{"formula": "am-InGaZnO4", "case": "O atom (bonded to 2 In and 2 Ga; 2.48 Å from the defect) at an O vacancy holding one H (charge -1; as H on metal; the missing O was bonded to 1 In, 1 Ga and 1 Zn; nearest metals In at 1.8 Å, Zn at 1.9 Å, Ga at 2.1 Å, In at 2.7 Å and In at 3.5 Å)", "xc": "LAK on r2SCAN geometries", "remark": "such values missed their lab check; a learned potential made the glass; it may ionize in a larger cell; metals trap two of the electrons, and in HSE06 such forms are almost never as stable as charge +1; the sign means little, as η is near 1", "quadrupole coupling C_Q of ¹⁷O [MHz]": 3.16}